Ni2CaTeO6 in R3, No. 146, at 300 K / r²SCAN+U / cubic-to-harmonic force ratio in percent at classical thermal displacements: 14 / percentage contribution of four-phonon processes to the scattering of heat-carrying phonons: 3 / wave-like tunneling share of κL in percent: 3
CoTi4P6O24 in R-3, No. 148, at 300 K / r²SCAN+U / cubic-to-harmonic force ratio in percent at classical thermal displacements: 13 / percentage contribution of four-phonon processes to the scattering of heat-carrying phonons: 16 / wave-like tunneling share of κL in percent: 27
SnCa6O8 in Fm-3m, No. 225, at 600 K / DFT-r2SCAN / cubic-to-harmonic force ratio in percent at classical thermal displacements: 23 / percentage contribution of four-phonon processes to the scattering of heat-carrying phonons: 8 / wave-like tunneling share of κL in percent: 12
Ga3AlSe4 in P63mc, at 300 K / r²SCAN+rVV10 / cubic-to-harmonic force ratio in percent at classical thermal displacements: 17 / percentage contribution of four-phonon processes to the scattering of heat-carrying phonons: 9 / wave-like tunneling share of κL in percent: 0.00